formula  case  method  time of the highest potential energy [fs]  distance of the struck atom from its site (at the highest potential energy) [Å]  closest Sb-Sb approach in the cell [Å]  closest Sb-Te approach in the cell [Å]  closest Te-Te approach in the cell [Å]
Sb2Te3  recoil event initiated on the antimony sublattice, tetradymite structure, recoiling atom with 6 Te bonds, 140-atom supercell, 0 K, at the r2SCAN+rVV10 lattice, PKA moving along [-0.84 1 -0.16 -0.28], 14° from the nearest bond, trajectory line 0.8 Å from the Te atom 3.1 Å ahead, single trajectory, PKA energy 10.9 eV  r2SCAN molecular dynamics  188.2  1.36  3.31  2.11  2.39